First-principles data

Calculations on gaseous VF3 (name: vanadium trifluoride) with ωB97X-D3(BJ) yield a Hirshfeld charge on the V atom of 0.72 e, a least positive Hirshfeld charge on one F atom of -0.25 e, a most positive Hirshfeld charge on one F atom of -0.23 e, a Hirshfeld spin population on the V atom of 1.92, a lowest Hirshfeld spin population on one F atom of 0.00 and a highest Hirshfeld spin population on one F atom of 0.04.
With ωB97X-D3(BJ), we obtain for gaseous VF (name: vanadium monofluoride) a Hirshfeld charge on the V atom of 0.31 e, a Hirshfeld charge on the F atom of -0.31 e, a Hirshfeld spin population on the V atom of 3.96 and a Hirshfeld spin population on the F atom of 0.04.